a-HfO2 with a surface OH coverage of 6.7 per nm², (cyclopentadienyl)tris(dimethylamido)hafnium adsorbed on a full inhibitor layer of 1-hexyne (bound by BuCCH + OH* → C6H9* + H2O; 5.0 per nm²), 1.19 nm² periodic slab model | transition-state theory on rev-vdW-DF2//r²SCAN+rVV10 (remark: not checked against measurements; one patch of a glass that a learned potential made; with estimated vibrations) | Arrhenius activation energy E_a,des for desorption of the intact molecule, T = 250 °C 0.64 eV | log10 of the first-order rate constant for molecular desorption in s⁻¹ at 150 °C 11.5 | log10 of the first-order rate constant for molecular desorption in s⁻¹ at 250 °C 13.0